First-principles data

Calculations on the Gd_Cu defect in cuprite (Cu2O) with r2SCAN yield a Q_Bader(Gd), q = +2 of 2.03 e.

With LDA, we obtain for polar Pca2₁ HfO2 containing Sr on 3.12% of cation sites together with compensating O-site vacancies on 1.56% of O sites (stress-free, one quasi-random Hf31SrO63 cell) (remark: not checked against measurements) a computed energy band gap (counting any defect levels) of 3.64 eV.

With scalar-relativistic r2SCAN, we obtain for a pair of neutral Na and W atoms in vacuum (lowest electronic state found, classical scattering by the repulsive part of the potential, by centre-of-mass energy) (remark: not checked against measurements) a transport cross section at 100 eV of 3.64 Å², a transport cross section at 300 eV of 2.11 Å², a transport cross section at 1000 eV of 1.09 Å² and a transport cross section at 3000 eV of 0.547 Å².

Calculations on the Fe_Al defect in alpha-Al2O3 (No. 167) (charge -1, spin 2, about C1 symmetry, nucleus: Al with 6 O at 1.86 to 1.99 Å, 3.44 Å from the atom with the most spin) with r2SCAN on HSE06 geometries (remark: the isotropic part lacks core polarization) yield an isotropic hyperfine parameter a for ²⁷Al of 1.95 MHz and an axial part b of the aluminum-27 hyperfine interaction (A∥ = A_iso + 2b) of 0.57 MHz.

With TASK on r2SCAN geometries, we obtain for InGaZnO4 (R3m) with Ge on 25% of the Zn sites (3.1×10²¹ cm⁻³) (crystal with Ga and Zn in separate layers, periodic array of neutral dopants, at the undoped r2SCAN lattice, no spin-orbit coupling) (remark: not checked against measurements) an electron–dopant scattering potential (rms matrix element × cell volume) for states 1.12 Å⁻¹ apart and 2.69 eV from the band edge of 69 eV Å³.

Calculations on a surface O atom (bonded to Si, and to Si of the adsorbate; 0.4 Å below the adsorbate-free surface's top heavy atom) beside the adsorbed product of the step O-H* + SiMe3Cl → O-SiMe2Cl* + CH4 on (101)-oriented α-cristobalite SiO2 with a single-silanol surface concentration of 4.9 × 10¹⁴ cm⁻² (coverage 0.61 per nm²) with r2SCAN on r2SCAN+rVV10 geometries (remark: the product may have lower forms) yield a ground-state Bader charge of O of -1.64 e and an atoms-in-molecules (AIM) charge on O with the core vacancy present and its charge counted of -0.92 e.

With DD-RSH-CAM, we obtain for the Sc_B defect in hexagonal BN a zero-phonon transition energy for electron capture by the q = +1 defect of 5.70 eV, a relaxation energy for electron capture in charge state +1 of 0.78 eV, a mean phonon energy E_ph for capture of an electron by the +1 charge state of 119 meV, a lower bound to the Huang-Rhys S factor for electron capture at a centre in charge state +1 of 6.6, a classical barrier for nonradiative electron capture in the +1 charge state of 7.78 eV and a free-to-bound emission peak (radiative electron capture, initial q = +1) of 4.92 eV.

Calculations on the reaction GeH4(g) → GeH3* + H* (dissociative adsorption) at the two atoms of one dimer (bare Ge and bare Ge) on clean Ge(001)-2×1 at an in-plane strain of −3.0% (2.41 nm² cell) with r2SCAN+rVV10 yield a R(Ge-Ge) in the transition-state geometry, new bond of 2.87 Å, a d(H–Ge) at the TS (bond formed) of 1.66 Å, a TS bond length of the Ge–H bond that is cleaved of 1.88 Å and a lower bound on the magnitude of the imaginary frequency at the transition state of 337 cm⁻¹.

Calculations on interstitial O in amorphous In-Ga-Zn oxide (In:Ga:Zn = 1:1:4) (at a site where it rests at charge 0 as a peroxide ion, with O bonded to Ga at 1.87 Å, Zn at 2.01 Å, and O bonded to In at 2.10 Å, Ga at 2.16 Å) with r2SCAN (remark: a learned potential made the glass; not checked against measurements, and a related check on crystals missed; one site in one model; includes a lasting rearrangement of the glass; the holes would rather be in the valence band) yield a (0/-2) charge transition level above the VBM of -0.16 eV.

Calculations on the gas-phase dissociative ionization e⁻ + SiH2(OSiMe3) → SiH(OSiMe3) + H⁺ + 2 e⁻ with B2GP-PLYP-D3(BJ)//ωB97X-D3(BJ) (remark: not checked against measurements) yield a 0 K thermochemical threshold energy of 16.01 eV.

With HSE06, we obtain for an O vacancy with added 2 H near the interface of amorphous SiO2 on amorphous InGaZnO4 (model 2) (0.5 Å into the amorphous InGaZnO4 from interface 2) (remark: one site in one model; the defect moves or rebonds away from this site; a lower structure may be missing; the passivant doesn't stay bonded at the defect; binding against interstitial H probably comes from the glass's unlike sites, not an attraction; a nearby site is lower; a lower state of another sort isn't counted; includes a wider rearrangement of the stack; an unsure charge correction; not checked against measurements) a binding energy of 2 H atoms relative to separate interstitials 5.0 Å into amorphous SiO2 (positive if bound), Fermi level in the middle of the amorphous InGaZnO4 band gap of 0.66 eV.

With DD-PBE0 on HSE06 geometries, we obtain for the Zr_i defect in baddeleyite (ZrO2) (charge -1, spin 1/2, about C1 symmetry, nucleus: Zr with 7 O at 2.14 to 2.31 Å and 1 Zr at 2.67 Å, with the most spin) (remark: hardly checked against measurements for such a metal; the orbital term is left out, and may be large; the isotropic part lacks core polarization) a b(⁹¹Zr) (axial hf coupling, A∥ = a + 2b) of -14.8 MHz.

Calculations on the Cu_i defect in baddeleyite-type HfO2 (charge +3, atom: O with 1 Cu at 1.83 Å and 3 Hf at 2.18 to 2.24 Å, 1.8 Å from the defect) with HSE06 ΔSCF on r2SCAN geometries (remark: such values missed their lab check) yield an O 1s binding energy shift with respect to the corresponding site in the pristine bulk of 1.74 eV and an O 1s binding energy minus its site-averaged value in the defect-free lattice of 1.48 eV.

With r2SCAN, we obtain for an O vacancy (charge +1; the missing O was bonded to 2 In and 1 Ga; nearest metals Ga at 1.8 Å, In at 2.3 Å, In at 2.4 Å, Ga at 3.2 Å and In at 3.4 Å) in amorphous InGaZnO4 of low density (5.24 g/cm³) (remark: not checked against measurements; a learned potential made the glass; this form is never the stable one in HSE06) an rms width of the whole ESR spectrum from In, Ga and H hyperfine coupling of 87.7 mT, an rms width of the whole ESR spectrum from In, Ga and H hyperfine coupling with the dominant nucleus omitted of 22.8 mT and an effective fraction of the ~170-atom cell over which the spin is delocalised (participation ratio) of 0.034.

With RPBE//rev-vdW-DF2, we obtain for Ru(0001) with adsorbed CH3CHC(O)CHC (remark: the same calculation in rev-vdW-DF2 missed its lab check) an E_f [CH4(g)/H2O(g)/H2(g) reference] of 6.11 eV.

With LDA on rescaled PBEsol geometries, we obtain for the [001]-oriented step edge on the (110) face of W (No. 229) (unreconstructed, one layer high, from the vicinal (310) surface with terraces 4.5 Å wide) (remark: the same calculation in r2SCAN+rVV10 missed its lab check) a ledge formation energy per edge repeat unit of 904 meV and a step energy per unit length of 287.9 meV/Å.